| Formula | Space group | System | Method | Remark | Result | expt. |
|---|---|---|---|---|---|---|
| ScPt3Ge | P4mm | - | DFT-HSE06 | - | elastic constant C33 229.2 GPa; elastic constant C44 29.02 GPa; Poisson's ratio (Hill average) 0.335; longitudinal speed of sound in a polycrystal 3.974 km/s; transverse speed of sound in a polycrystal 1.979 km/s; elastic Debye temperature 251.9 K | - |
| C18H12Br4 | P-1 | -1.2% biaxial strain in the (001) plane | r²SCAN+D3(BJ) | - | volume 12.4 Å³/atom | - |
| CaS2C2O6H6 | R-3 | using the CaS2C2O6F6 cell parameters | SOGGA | doubtful | hole mass (harmonic mean over directions) 5.235 m_e | - |
| BTO (BaTiO3) | Amm2 | - | DFT-HSE06 | - | mean electron mass 0.72 m_e | BaTiO3 (P4mm): electron mass 6.5 m_e |
| ordered GaP0.2As0.4Sb0.4 | I-4m2 | - | DFT-PBEsol | without LO-TO splitting | top optical phonon 328 cm-1 | - |
| Ir3Se2Te4 | C2/m | -1.5% uniaxial strain along [100] | PET-OMat-S (machine-learned potential) | - | volume 22.9 Å³/atom | - |
| Pb3STe2 | Immm | -1.5% biaxial strain in the (010) plane | DFT-HSE06 | - | longest distance from Pb to its first shell of neighbours 3.215 Å; strain normal to the (010) plane 0.245 % | - |
| Pd2Au5AgHg | P-1 | P-1 ordering, 0% unlike pairs | r²SCAN-L | - | density of states within about 0.4 eV of the Fermi level 0.326 states/eV per atom | - |